Calculated properties

| Crystal | System | Method | Remark | Oxygen-17 quadrupolar coupling C_Q [MHz] | η_Q |
|---|---|---|---|---|---|
| amorphous InGaZnO4 (cooled at 3 K/ps) | O atom (bonded to 3 Ga at 1.90 to 1.98 Å), defect-free, quenched sample 3 | r²SCAN | such values missed their lab check; a learned potential made the glass | 3.39 | 0.65 |